Compound, Case, Theory, Remark, Result
"5-atom Pd nanocluster on the CH3-capped Si(111) surface, one CH3 per top Si atom", "lowest form found, unreacted with the surface", r²SCAN+rVV10, this method missed its lab check; may include a change of the surface itself; an atom lies within the surface; the lowest form lies wholly beneath the top layer; rests on an intact structure that is metastable against reacting with the surface; the flat form isn't level, "−E_form per atom of the adsorbed cluster, relative to isolated adatoms (positive = stable) 0.20 eV; dissociation energy for loss of one atom as an isolated adatom -0.27 eV"
Zn_4 adsorbed on pristine β-Si3N4(0001), "lowest form found, unreacted with the surface", DFT (PBEsol), "the same calculation in r2SCAN+rVV10 missed its lab check; the intact adatom is only metastable; the surface is metastable, as it has a lower form", "−E_form per atom of the adsorbed cluster, relative to isolated adatoms (positive = stable) 0.24 eV; dissociation energy for loss of one atom as an isolated adatom -0.59 eV"
"3-atom Re cluster on hydroxylated monoclinic HfO2(-111), with 2.3 terminal OH and 2.3 bridging OH per nm²", "lowest form found, including any reaction with the surface", DFT (PBEsol), "the same calculation in r2SCAN+rVV10 missed its lab check; may include a change of the surface itself; it reacts with the surface, and a lower structure may well be missing", "−E_form per atom of the adsorbed cluster, relative to isolated adatoms (positive = stable) 2.58 eV"